Calculated properties

1. C diffusion along the coincidence interface of Cu(111) with C-terminated 3C-SiC(-1-1-1), matched at 13:9 surface cells, rotated by 13.9°, SiC strained by -1.4% and -1.4%: r²SCAN (remark: this method missed its lab check; an idealized interface) energy of the substitutional C above the most stable state of C there 0.14 eV, energy of the interstitial C above the most stable state of C there 0.00 eV